First-principles data

amorphous indium gallium zinc oxide with an atomic ratio of In:Ga:Zn = 5:1:6, O atom (neighbours Zn at 1.87 Å (which has 4 O), In at 2.03 Å (5 O), In at 2.14 Å (6 O); 2.9 Å from the defect) at an O vacancy (charge +2; the missing O was bonded to 2 In and 1 Ga; nearest metals In at 2.2 Å, Ga at 2.5 Å, Zn at 3.2 Å, Zn at 3.3 Å and In at 3.3 Å), spectral broadening 1 eV, measured ZnO peak used as the energy calibration standard | r2SCAN with half a core hole (remark: such values missed their lab check; a learned potential made the glass; includes a lasting rearrangement of the glass) | O K-edge absorption threshold (taken at a cross-section of 0.25 Mb) 531.32 eV | O K-edge XAS centroid (528–548 eV) 538.75 eV | E_peak (O K-edge XAS, peak 1 of 3) 533.8 eV | E_peak (O K-edge XAS, 2nd of 3 peaks) 540.4 eV | energy of the 3rd of 3 absorption maxima at the oxygen K edge 546.4 eV
amorphous In-Ga-Zn oxide (In:Ga:Zn = 1:3:2), O atom (neighbours Ga at 1.80 Å (which has 4 O), Ga at 1.83 Å (4 O), Ga at 2.34 Å (5 O); 2.99 Å from the defect) at an O vacancy (charge +2; the missing O was bonded to 1 Ga and 2 Zn; nearest metals Zn at 2.4 Å, Zn at 2.6 Å, Ga at 2.8 Å, Ga at 3.4 Å and Ga at 3.4 Å), 1 eV broadening, energy scale calibrated to ZnO's measured peak | r2SCAN with half a core hole (remark: such values missed their lab check; a learned potential made the glass) | O K-edge absorption threshold (taken at a cross-section of 0.25 Mb) 531.83 eV | O K-edge XAS centroid (528–548 eV) 539.13 eV | E_peak (O K-edge XAS, peak 1 of 4) 534.0 eV | E_peak (O K-edge XAS, 2nd of 4 peaks) 537.1 eV | energy of the 3rd of 4 absorption maxima at the oxygen K edge 539.3 eV | X-ray absorption peak energy E_p (O K edge, 4th of 4 peaks) 544.6 eV
Ga2O3 (amorphous), O atom (neighbours Ga at 1.87 Å (which has 4 O), Ga at 1.88 Å (5 O), Ga at 1.89 Å (4 O); 2.4 Å from the defect) at an O vacancy (charge 0; the missing O was bonded to 4 Ga; nearest metals Ga at 1.5 Å, Ga at 1.8 Å, Ga at 2.3 Å, Ga at 2.3 Å and Ga at 3.4 Å), spectral broadening 1 eV, measured ZnO peak used as the energy calibration standard | r2SCAN with half a core hole (remark: such values missed their lab check; a learned potential made the glass) | O K-edge absorption threshold (taken at a cross-section of 0.25 Mb) 532.99 eV | O K-edge XAS centroid (528–548 eV) 539.43 eV | E_peak (O K-edge XAS, peak 1 of 3) 536.5 eV | E_peak (O K-edge XAS, 2nd of 3 peaks) 539.2 eV | energy of the 3rd of 3 absorption maxima at the oxygen K edge 544.4 eV
amorphous InGaZnO4, O atom (neighbours Zn at 1.95 Å (which has 4 O), Zn at 1.99 Å (5 O), Zn at 2.07 Å (4 O), In at 2.08 Å (5 O)), defect-free, quenched sample 5, 1 eV broadening, energy scale calibrated to ZnO's measured peak | r2SCAN with a full core hole (remark: such values missed their lab check; a learned potential made the glass) | O K-edge absorption threshold (taken at a cross-section of 0.25 Mb) 531.88 eV | O K-edge XAS centroid (528–548 eV) 538.59 eV | E_peak (O K-edge XAS, peak 1 of 3) 534.5 eV | E_peak (O K-edge XAS, 2nd of 3 peaks) 538.0 eV | energy of the 3rd of 3 absorption maxima at the oxygen K edge 541.9 eV
amorphous indium gallium zinc oxide with an atomic ratio of In:Ga:Zn = 3:1:1, O atom (of a hydroxyl; neighbours In at 2.14 Å (which has 6 O), In at 2.34 Å (6 O), In at 2.43 Å (5 O); H at 0.969 Å; 0.97 Å from the defect) at interstitial H (charge +1; as a hydroxyl; nearest metals In at 2.5 Å, In at 2.8 Å, In at 2.9 Å, In at 3.1 Å and In at 3.1 Å), spectral broadening 1 eV, measured ZnO peak used as the energy calibration standard | r2SCAN with half a core hole (remark: such values missed their lab check; a learned potential made the glass) | O K-edge absorption threshold (taken at a cross-section of 0.25 Mb) 533.10 eV | O K-edge XAS centroid (528–548 eV) 539.85 eV | E_peak (O K-edge XAS, peak 1 of 4) 534.6 eV | E_peak (O K-edge XAS, 2nd of 4 peaks) 536.3 eV | energy of the 3rd of 4 absorption maxima at the oxygen K edge 540.7 eV | X-ray absorption peak energy E_p (O K edge, 4th of 4 peaks) 547.2 eV
amorphous indium gallium oxide with an atomic In:Ga ratio of 1:1, O atom (of a hydroxyl; neighbours In at 2.18 Å (which has 6 O), In at 2.19 Å (6 O); H at 0.981 Å; 0.98 Å from the defect) at interstitial H (charge +1; as a hydroxyl; nearest metals In at 2.7 Å, In at 2.7 Å, In at 2.7 Å, Ga at 3.0 Å and In at 3.3 Å), spectral broadening 1 eV, measured ZnO peak used as the energy calibration standard | LAK with a full core hole on r2SCAN geometries (remark: such values missed their lab check; a learned potential made the glass) | O K-edge absorption threshold (taken at a cross-section of 0.25 Mb) 532.99 eV | O K-edge XAS centroid (528–548 eV) 539.33 eV | E_peak (O K-edge XAS, peak 1 of 3) 534.3 eV | E_peak (O K-edge XAS, 2nd of 3 peaks) 536.7 eV | energy of the 3rd of 3 absorption maxima at the oxygen K edge 539.4 eV
amorphous indium gallium zinc oxide with an atomic ratio of In:Ga:Zn = 4:1:1, mean spectrum of 8 random O atoms, defect-free, melt-quenched sample 3, broadened by 1 eV, energy scale aligned to the experimental peak of ZnO | LAK with a full core hole on r2SCAN geometries (remark: such values missed their lab check; a learned potential made the glass) | O K-edge absorption threshold (taken at a cross-section of 0.25 Mb) 531.65 eV | O K-edge XAS centroid (528–548 eV) 538.26 eV | E_peak (O K-edge XAS, peak 1 of 2) 533.7 eV | E_peak (O K-edge XAS, 2nd of 2 peaks) 537.2 eV
amorphous indium gallium zinc oxide with an atomic ratio of In:Ga:Zn = 3:1:2, O atom (neighbours Zn at 1.90 Å (which has 4 O), In at 2.15 Å (5 O), In at 2.17 Å (6 O), In at 2.35 Å (6 O)), defect-free, melt-quenched sample 3, broadened by 1 eV, energy scale aligned to the experimental peak of ZnO | r2SCAN with a full core hole (remark: such values missed their lab check; a learned potential made the glass) | O K-edge absorption threshold (taken at a cross-section of 0.25 Mb) 532.06 eV | O K-edge XAS centroid (528–548 eV) 538.18 eV | E_peak (O K-edge XAS, peak 1 of 2) 533.7 eV | E_peak (O K-edge XAS, 2nd of 2 peaks) 537.7 eV